Simulation summary

r2SCAN meta-GGA gives Pt4GeSi3 (Cmc2_1) (+1% biaxial strain in the (001) plane) a computed energy band gap of 0.00 eV.

DFT (PBEsol) gives wurtzite aluminum nitride (+2% uniaxial strain along [0001], other dimensions held) a hole effective mass m_h* harmonically averaged over directions of 0.729 m_e, an elastic strain energy of 4.599 meV/atom and a stress along the uniaxial loading direction (positive for tension) of 7.135 GPa.